Relaxed structures from a DFT study of Sn on Si's site at the C core of the 90° Shockley partial in SiC (F-43m)

They can include metastable forms and reference structures, such as a clean host or a free molecule. Learned potentials proposed many of the starting structures, and made any amorphous part.

The defect in the dipole's cell (C288Si287Sn, charge -2), relaxed in r2SCAN:
576
Lattice="15.0888 -15.1411 0.0158 16.9147 15.1411 -0.0209 0 0 12.3218" pbc="T T T"
C 15.722 -12.928 0.017
Si 17.466 -12.286 0.017
C 12.06 -10.415 0.018
C 17.399 -10.399 0.01
Si 13.84 -9.778 0.015
C 8.436 -7.858 0.008
C 13.824 -7.882 0.009
Si 15.606 -7.253 0.007
C 15.639 -5.365 0.004
Si 22.677 -4.803 0.013
Si 6.602 -4.692 0.013
C 22.7 -2.946 0.009
C 27.833 -2.896 0.018
C 6.528 -2.801 0.009
Si 2.88 -2.197 0.017
Si 14.028 -2.197 0
C 2.629 -0.309 0.038
C 14.288 -0.313 0
Si 0.824 0.319 0.013
Si 6.059 0.362 0.02
Si 23.488 2.737 0.032
Si 12.827 2.9 -0.003
C 18.153 4.733 -0.003
C 23.547 4.677 0.024
C 12.869 4.767 0.002
Si 14.632 5.38 0
Si 19.951 5.351 0.001
Si 25.348 5.361 -0.001
C 9.341 7.244 -0.008
C 14.638 7.258 0.004
C 19.969 7.252 0.002
Si 11.104 7.863 0.015
Si 16.403 7.889 0
Si 21.758 7.886 0.007
C 11.077 9.725 0.039
C 16.367 9.775 -0.001
C 21.734 9.79 -0.001
Si 12.82 10.378 0.01
Si 18.131 10.408 -0.003
C 18.038 12.297 -0.008
Si 14.469 12.913 -0.009
Si 24.449 -2.327 0.119
Si 10.915 0.499 0.137
C 24.599 -0.527 0.322
Si 8.82 0.506 1.167
C 20.036 -10.366 1.531
C 16.49 -7.886 1.547
C 21.778 -7.881 1.534
Si 18.258 -7.252 1.543
Si 23.55 -7.286 1.545
C 18.281 -5.374 1.541
C 12.967 -5.344 1.548
Si 20.053 -4.759 1.54
Si 9.367 -4.658 1.511
Si 14.769 -4.725 1.545
C 20.121 -2.882 1.535
C 14.872 -2.835 1.545
C 9.409 -2.731 1.451
Si 21.89 -2.287 1.542
Si 16.686 -2.203 1.536
Si 11.337 -2.15 1.525
C 22.077 -0.406 1.503
C 26.905 -0.419 1.523
C 16.923 -0.319 1.522
Si 18.747 0.306 1.491
Si 30.192 0.301 1.532
C 3.271 2.229 1.538
C 13.647 2.222 1.538
C 18.947 2.196 1.523
C 8.453 2.32 1.467
Si 20.778 2.795 1.527
Si 4.99 2.905 1.519
Si 10.205 2.949 1.523
Si 15.424 2.85 1.536
C 15.497 4.739 1.539
C 20.844 4.705 1.538
C 10.223 4.798 1.535
C 26.247 4.829 1.547
Si 6.702 5.405 1.506
Si 11.993 5.386 1.541
Si 17.277 5.367 1.538
C 17.293 7.26 1.54
C 22.668 7.251 1.55
Si 13.749 7.881 1.544
Si 19.074 7.889 1.54
C 13.715 9.755 1.547
C 19.045 9.787 1.539
Si 15.464 10.399 1.54
Si 20.824 10.43 1.539
C 15.377 12.28 1.533
Si 17.115 12.93 1.531
C 16.911 14.82 1.528
C 13.066 -12.94 1.559
Si 14.824 -12.3 1.559
C 14.745 -10.408 1.554
Si 11.144 -9.772 1.558
Si 16.509 -9.772 1.55
C 11.143 -7.862 1.551
Si 7.543 -7.224 1.562
Si 12.935 -7.241 1.551
C 23.543 -5.439 1.55
C 7.549 -5.292 1.55
Si 25.29 -4.8 1.61
C 3.831 -2.813 1.561
Si 26.968 -2.243 1.578
Si 5.615 -2.144 1.572
C 5.346 -0.256 1.617
C 11.756 -0.297 1.588
Si 3.491 0.343 1.57
Si 13.5 0.329 1.557
C 24.164 2.038 1.64
Sn 26.229 2.65 1.557
Si 22.654 5.322 1.564
C 11.99 7.249 1.551
C 25.255 -2.943 1.68
Si 23.845 0.181 1.796
C 9.095 -0.276 2.893
Si 8.602 -2.104 3.023
Si 21.298 0.26 3.024
Si 7.585 2.949 3.015
C 7.585 4.803 3.041
C 15.73 -12.927 3.1
Si 17.475 -12.286 3.098
C 12.065 -10.413 3.096
C 17.402 -10.402 3.09
Si 13.843 -9.776 3.093
Si 19.154 -9.758 3.082
C 8.435 -7.859 3.111
C 13.827 -7.882 3.089
C 19.132 -7.888 3.081
Si 15.608 -7.253 3.086
Si 20.896 -7.272 3.077
Si 10.237 -7.222 3.089
C 15.64 -5.365 3.084
C 20.899 -5.418 3.079
C 10.256 -5.297 3.074
Si 22.666 -4.843 3.083
Si 12.079 -4.7 3.088
Si 17.424 -4.733 3.081
Si 6.654 -4.635 3.098
C 22.668 -3.022 3.077
C 27.859 -2.902 3.111
C 12.16 -2.803 3.096
C 17.52 -2.85 3.078
C 6.648 -2.668 3.096
Si 2.874 -2.199 3.095
Si 14.019 -2.189 3.089
Si 19.306 -2.226 3.073
C 2.639 -0.307 3.095
C 14.29 -0.308 3.109
C 19.51 -0.339 3.061
C 29.405 -0.341 3.093
Si 27.572 0.248 3.071
Si 0.839 0.32 3.085
Si 10.869 0.349 3.09
Si 16.095 0.322 3.081
C 11.017 2.24 3.058
C 16.279 2.212 3.074
C 21.609 2.153 3.107
C 5.83 2.353 3.071
Si 18.078 2.839 3.069
Si 29.086 2.825 3.102
Si 12.792 2.856 3.073
C 12.849 4.739 3.079
C 18.158 4.735 3.075
C 23.545 4.674 3.125
Si 9.348 5.404 3.07
Si 14.622 5.366 3.079
Si 19.956 5.355 3.079
Si 25.349 5.36 3.1
C 14.631 7.247 3.082
C 9.341 7.256 3.077
C 19.978 7.264 3.079
Si 11.108 7.861 3.093
Si 16.399 7.883 3.08
Si 21.773 7.903 3.085
C 11.09 9.715 3.115
C 16.364 9.77 3.08
C 21.765 9.829 3.079
Si 12.831 10.372 3.094
Si 18.128 10.406 3.078
C 18.034 12.295 3.073
Si 14.484 12.915 3.079
Si 24.353 -2.338 3.243
Si 6.022 0.502 3.219
C 27.378 2.118 3.244
Si 23.473 2.737 3.193
C 23.841 -0.521 3.701
Si 8.114 0.512 4.252
C 22.295 -0.505 4.394
C 8.443 2.322 4.549
Si 14.839 -12.295 4.649
C 14.748 -10.404 4.635
C 20.035 -10.362 4.631
Si 11.154 -9.78 4.635
Si 16.512 -9.769 4.631
C 11.14 -7.871 4.627
C 16.491 -7.885 4.627
C 21.78 -7.88 4.618
Si 18.259 -7.251 4.622
Si 23.549 -7.28 4.632
Si 7.54 -7.22 4.645
Si 12.935 -7.247 4.627
C 12.967 -5.352 4.623
C 18.283 -5.375 4.621
C 23.544 -5.429 4.637
C 7.547 -5.292 4.64
Si 20.056 -4.764 4.617
Si 9.364 -4.66 4.626
Si 14.769 -4.728 4.624
C 20.127 -2.893 4.614
C 3.814 -2.832 4.63
C 14.876 -2.842 4.623
C 9.402 -2.733 4.622
Si 21.901 -2.329 4.599
Si 26.969 -2.278 4.639
Si 16.685 -2.203 4.618
Si 5.581 -2.144 4.633
C 26.771 -0.399 4.587
C 16.919 -0.319 4.62
Si 13.434 0.341 4.644
Si 18.714 0.315 4.602
Si 30.223 0.311 4.621
C 3.265 2.229 4.628
C 13.635 2.224 4.618
C 18.927 2.206 4.618
Si 15.421 2.847 4.614
Si 20.748 2.82 4.623
Si 4.987 2.911 4.623
Si 10.199 2.903 4.596
C 15.494 4.737 4.618
C 20.835 4.722 4.625
C 26.285 4.712 4.627
C 10.219 4.769 4.605
Si 22.646 5.338 4.645
Si 6.704 5.403 4.593
Si 11.987 5.375 4.621
Si 17.276 5.365 4.616
C 11.988 7.241 4.63
C 17.291 7.256 4.62
C 22.664 7.26 4.631
Si 13.751 7.87 4.624
Si 19.072 7.885 4.62
C 13.721 9.742 4.628
C 19.041 9.78 4.617
Si 15.468 10.394 4.623
Si 20.819 10.421 4.617
C 15.386 12.278 4.621
Si 17.125 12.929 4.618
C 16.941 14.822 4.618
C 13.092 -12.934 4.66
Si 25.301 -4.82 4.673
C 25.278 -2.973 4.722
Si 11.294 -2.152 4.652
C 5.173 -0.282 4.686
C 11.573 -0.267 4.694
Si 3.43 0.335 4.655
C 24.568 2.135 4.725
Si 26.369 2.799 4.68
Si 25.007 0.246 4.917
C 7.831 -0.282 5.961
Si 21.494 0.259 6.024
Si 19.325 -2.219 6.143
Si 8.324 -2.136 6.096
C 19.614 -0.337 6.092
Si 27.576 0.255 6.115
C 21.681 2.159 6.126
C 5.883 2.257 6.147
Si 7.595 2.935 6.102
C 7.584 4.791 6.127
Si 9.349 5.388 6.144
C 15.736 -12.926 6.189
Si 17.476 -12.282 6.182
C 12.06 -10.416 6.178
C 17.404 -10.395 6.172
Si 13.841 -9.778 6.175
Si 19.154 -9.739 6.164
C 8.441 -7.879 6.181
C 13.823 -7.883 6.17
C 19.139 -7.868 6.163
Si 15.607 -7.252 6.168
Si 20.907 -7.252 6.159
Si 10.24 -7.241 6.168
C 15.64 -5.364 6.165
C 20.925 -5.381 6.161
C 10.269 -5.328 6.154
Si 22.698 -4.786 6.174
Si 6.602 -4.691 6.177
Si 12.088 -4.714 6.164
Si 17.426 -4.732 6.161
C 22.749 -2.904 6.171
C 27.852 -2.922 6.178
C 6.528 -2.8 6.172
C 12.19 -2.824 6.161
C 17.527 -2.845 6.156
Si 2.885 -2.197 6.182
Si 14.026 -2.198 6.162
C 2.641 -0.309 6.209
C 14.284 -0.313 6.163
C 29.381 -0.34 6.153
Si 0.843 0.322 6.189
Si 16.081 0.325 6.15
Si 6.06 0.362 6.181
C 16.269 2.214 6.158
C 27.281 2.155 6.203
C 11.073 2.346 6.152
Si 18.068 2.843 6.154
Si 23.544 2.752 6.211
Si 29.06 2.826 6.172
Si 12.825 2.9 6.158
C 18.151 4.736 6.16
C 23.549 4.682 6.184
C 12.868 4.767 6.162
Si 25.352 5.331 6.168
Si 14.632 5.378 6.161
Si 19.948 5.356 6.164
C 9.342 7.241 6.153
C 14.638 7.256 6.165
C 19.967 7.255 6.164
Si 11.107 7.854 6.174
Si 16.403 7.887 6.162
Si 21.757 7.887 6.168
C 11.083 9.714 6.199
C 16.369 9.772 6.163
C 21.733 9.791 6.161
Si 12.831 10.355 6.168
Si 18.133 10.407 6.16
C 18.042 12.295 6.159
Si 14.477 12.905 6.156
Si 24.522 -2.325 6.312
Si 10.915 0.499 6.298
C 25.051 -0.505 6.743
Si 8.819 0.505 7.327
C 26.585 -0.5 7.498
C 9.408 -2.733 7.612
C 22.145 -0.383 7.615
Si 18.748 0.311 7.65
C 8.453 2.319 7.627
C 13.07 -12.937 7.722
Si 14.829 -12.296 7.721
C 14.745 -10.407 7.715
C 20.038 -10.366 7.692
Si 11.132 -9.807 7.718
Si 16.51 -9.77 7.712
C 11.129 -7.888 7.711
C 16.491 -7.884 7.707
C 21.777 -7.883 7.695
Si 12.928 -7.254 7.712
Si 23.548 -7.294 7.706
Si 7.544 -7.231 7.722
Si 18.26 -7.248 7.703
C 12.962 -5.354 7.709
C 18.287 -5.369 7.701
C 23.54 -5.45 7.711
C 7.549 -5.296 7.711
Si 20.061 -4.752 7.7
Si 9.367 -4.662 7.673
Si 14.766 -4.728 7.705
C 20.138 -2.87 7.689
C 3.833 -2.814 7.724
C 14.871 -2.838 7.706
Si 21.913 -2.272 7.696
Si 26.961 -2.333 7.72
Si 11.335 -2.151 7.687
Si 16.686 -2.203 7.696
Si 5.617 -2.143 7.734
C 16.925 -0.317 7.682
Si 3.5 0.344 7.735
Si 13.497 0.329 7.719
Si 30.185 0.308 7.696
C 3.279 2.229 7.702
C 13.644 2.222 7.7
C 18.953 2.201 7.683
Si 26.272 2.721 7.716
Si 20.79 2.802 7.685
Si 4.995 2.906 7.681
Si 10.205 2.947 7.684
Si 15.421 2.851 7.699
C 15.495 4.739 7.701
C 20.845 4.71 7.699
C 26.244 4.665 7.704
C 10.223 4.795 7.696
Si 22.654 5.327 7.723
Si 6.702 5.403 7.667
Si 11.993 5.382 7.702
Si 17.275 5.369 7.7
C 11.991 7.244 7.712
C 17.292 7.26 7.703
C 22.667 7.253 7.709
Si 13.75 7.874 7.708
Si 19.073 7.89 7.703
C 13.716 9.748 7.713
C 19.045 9.786 7.702
Si 15.465 10.394 7.704
Si 20.825 10.429 7.701
C 15.376 12.279 7.698
Si 17.115 12.928 7.696
C 16.903 14.82 7.695
Si 25.291 -4.841 7.775
C 5.352 -0.255 7.78
C 11.755 -0.298 7.75
C 24.378 2.106 7.8
C 25.26 -3.003 7.856
Si 23.898 0.227 7.983
C 9.094 -0.276 9.054
Si 19.154 -9.759 9.243
C 13.822 -7.889 9.25
C 19.131 -7.888 9.242
Si 15.605 -7.256 9.247
Si 20.894 -7.274 9.238
Si 10.236 -7.232 9.248
C 15.639 -5.367 9.244
C 20.897 -5.419 9.239
C 10.255 -5.303 9.234
Si 22.663 -4.849 9.243
Si 12.078 -4.704 9.248
Si 17.424 -4.733 9.24
C 22.665 -3.027 9.229
C 17.524 -2.849 9.234
Si 14.019 -2.191 9.249
Si 19.312 -2.223 9.228
Si 8.602 -2.104 9.184
C 19.531 -0.336 9.206
C 29.285 -0.338 9.191
Si 0.84 0.322 9.242
Si 16.096 0.322 9.241
Si 21.328 0.262 9.156
Si 27.397 0.255 9.152
C 11.016 2.24 9.22
C 16.279 2.212 9.234
C 21.65 2.154 9.245
C 27.25 2.157 9.21
C 5.832 2.352 9.233
Si 18.079 2.84 9.227
Si 29.042 2.813 9.228
Si 7.586 2.948 9.177
Si 12.791 2.856 9.235
C 12.848 4.738 9.242
C 18.158 4.736 9.236
C 7.584 4.801 9.202
Si 9.347 5.4 9.232
Si 14.621 5.365 9.242
Si 19.956 5.356 9.24
C 14.63 7.247 9.247
C 9.34 7.25 9.238
C 19.978 7.264 9.241
Si 16.398 7.882 9.243
Si 21.772 7.903 9.246
C 16.363 9.769 9.243
C 21.765 9.828 9.239
Si 18.128 10.405 9.24
C 18.034 12.294 9.234
Si 14.462 12.915 9.231
C 15.738 -12.927 9.255
Si 17.479 -12.285 9.257
C 12.054 -10.425 9.256
C 17.402 -10.402 9.251
Si 13.836 -9.784 9.254
C 8.441 -7.882 9.259
Si 6.654 -4.635 9.256
C 27.842 -2.903 9.272
C 12.16 -2.806 9.257
C 6.649 -2.668 9.256
Si 2.874 -2.199 9.256
C 2.64 -0.308 9.255
C 14.291 -0.309 9.269
Si 10.868 0.349 9.251
Si 23.529 2.757 9.331
C 23.544 4.683 9.282
Si 25.352 5.326 9.25
Si 11.109 7.849 9.258
C 11.088 9.697 9.283
Si 12.824 10.362 9.258
Si 24.346 -2.349 9.395
Si 6.025 0.502 9.382
C 23.83 -0.515 9.784
Si 8.114 0.511 10.415
C 22.289 -0.517 10.528
C 26.712 -0.391 10.732
Si 30.172 0.306 10.745
C 8.444 2.322 10.712
C 13.078 -12.939 10.776
Si 14.83 -12.301 10.789
C 14.742 -10.409 10.794
C 20.034 -10.365 10.792
Si 11.15 -9.785 10.798
Si 16.508 -9.773 10.791
C 11.139 -7.874 10.788
C 16.488 -7.888 10.787
C 21.776 -7.884 10.778
Si 18.256 -7.254 10.782
Si 23.545 -7.285 10.793
Si 7.541 -7.222 10.795
Si 12.933 -7.249 10.788
C 12.967 -5.353 10.784
C 18.278 -5.378 10.781
C 23.535 -5.436 10.797
C 7.548 -5.293 10.793
Si 20.051 -4.769 10.777
Si 25.29 -4.824 10.833
Si 9.364 -4.661 10.784
Si 14.77 -4.729 10.784
C 20.118 -2.897 10.769
C 3.814 -2.832 10.79
C 14.877 -2.843 10.782
C 9.402 -2.733 10.781
Si 21.892 -2.341 10.755
Si 26.934 -2.269 10.804
Si 11.294 -2.152 10.812
Si 16.688 -2.204 10.776
Si 5.58 -2.145 10.793
C 5.173 -0.282 10.847
C 16.927 -0.32 10.775
Si 3.43 0.334 10.814
Si 13.435 0.341 10.804
Si 18.728 0.312 10.754
C 3.264 2.228 10.789
C 13.635 2.223 10.779
C 18.933 2.203 10.767
Si 15.422 2.847 10.774
Si 20.755 2.812 10.766
Si 26.351 2.792 10.764
Si 4.986 2.91 10.784
Si 10.2 2.903 10.758
C 15.494 4.736 10.78
C 20.837 4.717 10.782
C 26.281 4.708 10.787
C 10.219 4.769 10.768
Si 22.646 5.337 10.806
Si 6.702 5.4 10.753
Si 11.987 5.374 10.785
Si 17.276 5.364 10.778
C 11.988 7.24 10.796
C 17.292 7.256 10.781
C 22.664 7.259 10.79
Si 13.748 7.874 10.789
Si 19.072 7.884 10.782
C 13.714 9.748 10.793
C 19.041 9.779 10.778
Si 15.463 10.398 10.781
Si 20.819 10.42 10.778
C 15.374 12.283 10.772
Si 17.114 12.93 10.771
C 16.91 14.822 10.751
C 25.252 -2.982 10.876
C 11.573 -0.267 10.854
C 24.552 2.145 10.879
Si 24.918 0.247 11.04
C 7.831 -0.282 12.124
Si 21.497 0.24 12.197
C 27.373 2.107 12.178
Si 19.15 -9.744 12.324
C 19.132 -7.875 12.323
Si 20.9 -7.26 12.319
Si 10.241 -7.233 12.327
C 20.908 -5.397 12.322
C 10.271 -5.322 12.313
Si 12.09 -4.711 12.324
Si 17.423 -4.734 12.322
C 12.192 -2.822 12.321
C 17.524 -2.847 12.317
Si 19.321 -2.224 12.305
Si 8.324 -2.136 12.257
C 19.612 -0.344 12.251
C 29.393 -0.344 12.289
Si 27.57 0.23 12.282
Si 16.086 0.323 12.308
C 21.651 2.147 12.275
C 16.273 2.212 12.315
C 5.881 2.257 12.308
C 11.074 2.346 12.313
Si 18.073 2.839 12.31
Si 29.082 2.82 12.3
Si 7.594 2.936 12.264
C 7.583 4.791 12.288
Si 9.349 5.391 12.306
